Compound	Case	Theory	Remark	Chemical shift ΔE_b of the bromine 3d5/2 binding energy relative to bromine bonded to silicon in SiBr₄ vapour [eV]
hydroxylated m-HfO₂(1̄11) with terminal and bridging OH coverages of 2.3 and 2.3 nm⁻²	Br atom (bonded to Si, and to 2 Hf of the surface) of intact adsorbed SiBr4, adsorbate coverage of 0.76 per nm²	PBEsol ΔSCF on r²SCAN+rVV10 geometries	not checked against measurements; partly dissociated, with a bond stretched by over 18%; at best metastable, as a reacted form is lower	-2.77